First-principles data

formula; space group; case; theory; r_min(Sr–As), charge state q = 0 [Å]; off-center displacement of Sr (charge state 0) [Å]
cubic ordered AlSb0.125As0.875; #216; substitutional Sr impurity at the Al site, ordered alloy, 16e Wyckoff site, 4-fold As coordination, average bond length 2.48 Å; r2SCAN meta-GGA; 2.88; 0.49